Computed values

[r²SCAN+rVV10] Mg-doped layered hexagonal ZnS (16.7% of cation sites, layers held flat), fully relaxed, single Zn40Mg8S48 SQS (remark: not checked against measurements): unit-cell parameter a = 3.997 angstrom, unit-cell parameter c = 5.695 angstrom